zinc-blende ZnS (F4̄3m), Si interstitial defect
functional: DFT (r2SCAN)
remark: the guest may have taken a host atom's site; this charge state isn't settled
shortest Si–S separation, defect charge +4: 2.14 Å
shortest Si–S separation, defect charge +2: 2.19 Å
shortest Si–S separation, defect charge -2: 2.12 Å